Q: What does transition-state theory on rev-vdW-DF2//r2SCAN+rVV10 give for the etch step (*O)3SiF + HCl(g) → (*O)2SiClF + *OH (HCl breaking the Si-O back bond) on α-cristobalite SiO2(101) with 4.9 NH2 per nm² (1.63 nm² cell) (remark: r2SCAN+rVV10 missed its lab check on barriers; a proton is already shared or passed in the adsorbed state; the surface is metastable, as it has a lower form)?
A: The common logarithm of the rate coefficient in s⁻¹ for crossing the barrier from the adsorbed state at 25 °C is -15.3, the common logarithm of the rate coefficient in s⁻¹ for crossing the barrier from the adsorbed state at 250 °C is -3.3 and the common logarithm of the rate coefficient in s⁻¹ for crossing the barrier from the adsorbed state at 600 °C is 3.2.

Task: estimate the transition-state theory on r2SCAN+rVV10 result for the etch step (*Si)2(*SiH)Si(NH2) + HF(g) + H2O(g) → (*Si)2SiF(NH2) + *SiH2 + H2O(g) (HF breaking the Si-Si dimer bond, with H2O as the proton's relay) on NH2/H-terminated Si(100)-(2×1) (one of each per dimer, all NH2 on one side of the row) (cell area 1.18 nm²) (remark: this method missed its lab check on barriers).
Answer: common logarithm of the rate coefficient in s⁻¹ for crossing the barrier from the adsorbed state at 25 °C -20.1 and common logarithm of the rate coefficient in s⁻¹ for crossing the barrier from the adsorbed state at 250 °C -5.9

Task: estimate the transition-state theory on rev-vdW-DF2//r2SCAN+rVV10 result for the ligand transfer F* + Hhfac → hfac* + HF, which hands hfac to a top Si atom (originally bonded to 3 N and 1 F) on β-Si3N4(0001) surface terminated with 6.0 F and 6.0 NH per nm² (1.50 nm² supercell) (remark: r2SCAN+rVV10 missed its lab check on barriers).
Answer: log10 of the unimolecular rate constant in s⁻¹ at 150 °C, adsorbed state to transition state -12.0, log10 of the unimolecular rate constant in s⁻¹ at 250 °C, adsorbed state to transition state -7.3 and log10 of the unimolecular rate constant in s⁻¹ at 350 °C, adsorbed state to transition state -4.1

Task: estimate the transition-state theory on rev-vdW-DF2//r2SCAN+rVV10 result for the reaction PH2* + H* → PH* + H2(g) (elimination from an adsorbed fragment; the group's H leaves with the other site's H) at two bonded surface atoms (Ge-PH2 and Ge-H) on otherwise H-covered Ge(110) (1.36 nm² cell) (remark: not checked against measurements).
Answer: log10 of k in 1/s for the activated step at a temperature of 300 °C -0.8, log10 of k in 1/s for the activated step at a temperature of 400 °C 1.4 and log10 of k in 1/s for the activated step at a temperature of 500 °C 3.1